DFT results

TlV(SO4)2 (R-3) | r2SCAN+U | magnetisation 0.14 T